DFT results

When the reaction Hf* + 4 F* + 2 HBr(g) → Hf vacancy + HfF2Br2(g) + 2 HF(g) at a top Hf atom (originally bonded to 5 F and 1 O) on amorphous HfO2 with 6.7 F per nm² (1.19 nm² cell) is calculated with RPBE//r2SCAN+rVV10 (remark: r2SCAN+rVV10 missed its lab check on which materials etch; one patch of a glass that a learned potential made; the surface is metastable, as it has a lower form), the overall reaction energy, normalised to the number of atoms removed is 1.96 eV.